Y6IrI10 (P-1) by r2SCAN+rVV10 -> μ0M 0.019 T
orthorhombic MnAuInTe3 (Cmcm) by r2SCAN+rVV10 -> modulus of the indium nuclear quadrupole coupling e²Qq/h 306 MHz, frequency of the uppermost In NQR line 50.9 MHz
hexagonal YbMgGa4 (P-6m2) by r²SCAN -> electron occupation of the 4p subshell per gallium atom 2.3, centroid of the occupied Ga 4p PDOS (EF = 0) -3.49 eV
triclinic C14H12CoN8 (P-1) by r2SCAN+rVV10 shifted to the HSE06 gap -> zero-frequency electronic refractive index 1.91, ion-clamped dielectric constant 3.65, refractive index at 589 nm 1.98, birefringence Δn at long wavelengths 0.529, birefringence Δn at 589 nm 0.591, Abbe number 16